r²SCAN run on Cu2Rh2La3Ge2Si2 (space group Immm) finished: zz component of the Rh electric-field-gradient tensor in its principal axis system = -3.28 ×10²¹ V/m², η of the EFG at Rh = 0.20, zz component of the Cu electric-field-gradient tensor in its principal axis system = 6.53 ×10²¹ V/m², η of the EFG at Cu = 0.11, abs(CQ) for Cu = 34.7 MHz, frequency of the uppermost Cu NQR line = 17.4 MHz